First-principles data

Σ15 (5-12)[11-2] symmetric tilt grain boundary in CsCl-type IrAl; r²SCAN; closest Al-Al approach: 2.52 angstrom; shortest aluminum-iridium distance: 2.44 angstrom; closest Ir-Ir approach: 2.50 angstrom
symmetric Σ13(431)[-111] tilt boundary in an fcc aluminum bicrystal; r²SCAN; closest Al-Al approach: 2.59 angstrom
substitutional Al on Sc sites at the Σ5 (210)[001] STGB in L1₂ Al<sub>3</sub>Sc, segregant areal density 0.89 nm^-2; r²SCAN; closest Al-Al approach: 2.61 angstrom; shortest aluminum-scandium distance: 2.88 angstrom; expansion normal to the boundary relative to the clean boundary: 0.00 angstrom
the Σ43 (335)[1-10] symmetric tilt grain boundary in CsCl-type RhAl; r²SCAN; closest Al-Al approach: 2.41 angstrom; shortest aluminum-rhodium distance: 2.42 angstrom; closest Rh-Rh approach: 2.69 angstrom
Σ37 (610)[001] symmetric tilt grain boundary in CsCl-type NiAl; r²SCAN; closest Al-Al approach: 2.56 angstrom; shortest aluminum-nickel distance: 2.38 angstrom; closest Ni-Ni approach: 2.35 angstrom
the Σ17 (223)[1-10] symmetric tilt grain boundary in CsCl-type RuAl; r²SCAN; closest Al-Al approach: 2.71 angstrom; shortest aluminum-ruthenium distance: 2.41 angstrom; closest Ru-Ru approach: 2.30 angstrom